Simulation summary

ωB97M-V/SMD//B3LYP-D4 with no outer waters run on [Fe(C₂H₄NO₂)(OH)(H₂O)₃] dissolved in water, octahedral, quintet, ligand bound by 1 amine N and 1 carboxyl O; ligand, in any protonation state: glycinate finished: Wiberg bond index (WBI) for Fe–O(carboxyl) = 0.18, Wiberg index of the iron–amine nitrogen bond = 0.18, Fe–OH Wiberg bond index = 0.35, smallest WBI between Fe and a coordinated water molecule = 0.11, max. WBI(Fe–OH2) = 0.12